We ran LAK on r2SCAN geometries on an O atom (bonded to 2 Ga and 1 Zn; 2.92 Å from the defect) at an O vacancy holding one H (charge -1; as H on metal; the missing O was bonded to 1 Ga and 3 Zn; nearest metals Zn at 1.8 Å, Zn at 1.9 Å, Zn at 2.0 Å, Ga at 3.0 Å and In at 3.3 Å) in amorphous-phase InGaZnO₄ (remark: such values missed their lab check; a learned potential made the glass; it may ionize in a larger cell; metals trap two of the electrons, and in HSE06 such forms are almost never as stable as charge +1; the sign means little, as η is near 1) and found that its ¹⁷O C_Q is 4.46 MHz.